Sn2Ge2Si3 in P1, Sb substituting for Si (site 5 of 6), 1 in 12 | DFT (r2SCAN) (remark: doubtful) | substitution energy E_sub: 0.73 eV
ScPdCuSn in F-43m, no. 216, (110) facet, 4.5 Å thin film | BLYP (remark: doubtful: it includes the strain energy of another functional's geometry) | surface energy per unit area: 0.84 J m⁻²
Cu3VS2Te2 in Cmm2 | SCAN | theoretical E_gap: 0.70 eV
ZrCuGe in Pnma, Ti substituting for Zr, 1 in 8 | hybrid DFT (HSE06) | substitution energy E_sub: 0.77 eV
Sr₄MoAlO₈ in Cmmm, no. 65, neutral vacancy on the Sr sublattice (site 1 of 2), 28-atom supercell | DFT (r2SCAN) | average outward displacement of the defect's nearest neighbors: 0.094 Å | maximum host-atom displacement Δr_max: 0.194 Å
CrTa₂NbC₄ in R3m, no. 160, Zr atom occupying a Nb lattice site, substituted fraction x = 1/4 | DFT-PBEsol | N(E) within ~0.4 eV of E_F: 0.438 states/eV per atom | spin polarisation near the Fermi level: 20.17 % | net spin magnetic moment per cell: 6.278 Bohr magnetons | largest atomic spin magnetic moment: 1.553 Bohr magnetons
rock salt holmium antimonide, (110) facet, 4.3 Å thin film | DFT-PBEsol | CBM depth below vacuum: 4.12 eV
W2Mo9 in C2/m, (001) surface, 10.9 Å film | DFT (LDA) (remark: doubtful: it includes the strain energy of another functional's geometry) | surface energy per unit area: 3.89 J m⁻²
Co₃Ag₂Al₃ in C2, no. 5 | DFT (r2SCAN) | N(E) within ~0.4 eV of E_F: 0.443 states/eV per atom | spin polarisation near the Fermi level: -31.27 % | largest atomic spin magnetic moment: 1.552 Bohr magnetons
ZrCuGa in Imm2, no. 44, neutral Cu antisite on the Ga site, 24-atom supercell | hybrid DFT (HSE06) | N(E) within ~0.4 eV of E_F: 0.561 states/eV per atom
HfPt₂S₃Se₃ in Cm, no. 8 | rVV10 | theoretical E_gap: 0.57 eV
Mg₂AlGaTe₂Se₃ in C2/m, no. 12 | rev-vdW-DF2 | ΔE_f: -0.74 eV/atom
Ca2Pt2Pd2P3 in I-4m2, neutral Pd-on-P antisite (4-fold site), 36-atom cell | rev-vdW-DF2 | N(E) within ~0.4 eV of E_F: 0.400 states/eV per atom
Ag₃InSn₂ in Cmcm, no. 63, (010) facet, 12.8 Å thin film | DFT-PBEsol | workfunction: 4.31 eV
PbFCl-type CaHCl in P4/nmm, Br substituting for Cl, 1 in 16 | DFT-PBEsol | theoretical width of the largest electronic gap close to E_F: 3.626 eV | theoretical gap between the highest occupied and lowest unoccupied levels: 3.626 eV
CsCuSe in Cmcm | PET-MAD-S 1.6 (machine-learned potential) (remark: without LO-TO splitting) | highest Γ-point phonon frequency: 327 cm⁻¹
Sr₂Ag₂ZrS₅ in C2/m, no. 12 | DFT (LDA) (remark: doubtful: the gap is so narrow that the bands may be inverted) | direction-averaged hole mass m_h (harmonic mean): 0.476 m0
Ge₄SSe₂Te in Pm, no. 6 | r2SCAN+rVV10+SOC | mean atomic volume: 24.3 A^3/atom
RbSmC₂O₆ in C2/c, no. 15, (001) facet, 10.0 Å thin film | DFT-PBEsol | N(E) within ~0.2 eV of E_F: 0.728 states/eV per atom | spin polarisation near the Fermi level: 100 % | largest atomic spin magnetic moment: 5.019 Bohr magnetons
Cs4RhO4 in C2/m, (010) surface, 9.9 Å film | SevenNet-l3i5 (machine-learned potential) | surface energy per unit area: 0.40 J m⁻²
PdPt₅Ge₃ in Amm2, no. 38 | DFT (r2SCAN) | ΔE_f: -0.41 eV/atom
Ga₃AlPAs₃ in P3m1, no. 156, (11-20) facet, 9.9 Å thin film | AM05 | ionization energy: 5.12 eV
TiSiO4 in F-43m | r2SCAN+rVV10 | theoretical width of the largest electronic gap close to E_F: 4.559 eV | theoretical gap between the highest occupied and lowest unoccupied levels: 4.559 eV
Hf₃Ir₂CuAl₃ in P-62m, no. 189, (10-10) facet, 18.6 Å thin film | v2-sregTM | workfunction: 4.21 eV
ScZr₂Fe in P4mm, no. 99 | DFT (r2SCAN) | N(E) within ~0.4 eV of E_F: 0.833 states/eV per atom
Ta2C in P-31m, (10-11) surface, 10.1 Å film | DFT-PBEsol | workfunction: 3.37 eV
Ti2FeAl3 in P63/mmc, neutral Ti vacancy, 36-atom cell | DFT-PBEsol | N(E) within ~0.4 eV of E_F: 0.882 states/eV per atom | net spin magnetic moment per cell: 0.000 Bohr magnetons | largest atomic spin magnetic moment: 0.000 Bohr magnetons
Hf₂TiSSe₅ in P3m1, no. 156 | rev-vdW-DF2 | theoretical gap between the highest occupied and lowest unoccupied levels: 0.000 eV
Sn₂GeSi₂ in C2/m, no. 12, (110) facet, 8.2 Å thick hydrogen-passivated film | hybrid DFT (HSE06) (remark: doubtful: it includes the strain energy of another functional's geometry) | excess energy per unit surface area vs. the bulk and free H₂ molecules: 0.285 J m⁻²
La2CoAlO6 in R-3 | PBEsol+SOC | theoretical E_gap: 0.79 eV
Hf₃STe₅ in P3m1, no. 156, Sb atom occupying a Te lattice site (site 5 of 5), substituted fraction x = 1/20 | GAM | N(E) within ~0.4 eV of E_F: 0.259 states/eV per atom
Cd₆SSe₂Te₃ in Cm, no. 8, Mg atom occupying a Cd lattice site (site 5 of 6), substituted fraction x = 1/18 | r2SCAN+D3(BJ)-ATM | theoretical width of the largest electronic gap close to E_F: 0.901 eV | theoretical gap between the highest occupied and lowest unoccupied levels: 0.901 eV